Calculated properties

Q: What does r2SCAN ΔSCF on r2SCAN+rVV10 geometries give for a C atom (bonded to 3 H and C) of intact adsorbed HNEtMe on clean (110)-oriented NiAl surface (coverage = 1.08/nm2) (remark: not checked against measurements)?
A: The initial-state part of the C 1s shift (relative to C bonded to 3 H and C in gaseous HNEtMe, after adding the adsorbate-free surface's work function) is 1.62 eV.

Q: What does r2SCAN ΔSCF on r2SCAN+rVV10 geometries give for a C atom (bonded to 3 H and C; C-C 1.53 Å) of intact adsorbed Ru(EtCp)2 on adsorbate-free Ir (111) facet (coverage = 0.98/nm2) (remark: not checked against measurements; partly dissociated, with a bond stretched by over 18%; at best metastable, as a reacted form is lower)?
A: The initial-state part of the C 1s shift (relative to C bonded to 3 H and C in gaseous Ru(EtCp)2, after adding the adsorbate-free surface's work function) is 2.02 eV.